DFT results

dissociation of adsorbed AlH2Cl into adsorbed AlHCl and H on the Al/Ir-terminated IrAl(110) surface by rev-vdW-DF2 => length of the breaking Al-H bond in the transition state 2.73 angstrom, TS imaginary mode frequency with a frozen slab (absolute value) 409 1/cm, net adsorbate charge at the transition state from Bader analysis 0.92 e, zero-point vibrational energy correction to the forward reaction barrier -0.07 eV
AlH2I* → AlHI* + H* on the Al-terminated Al3Ti(110) surface by rev-vdW-DF2 => length of the breaking Al-H bond in the transition state 2.72 angstrom, TS imaginary mode frequency with a frozen slab (absolute value) 496 1/cm, net adsorbate charge at the transition state from Bader analysis -1.41 e, zero-point vibrational energy correction to the forward reaction barrier -0.07 eV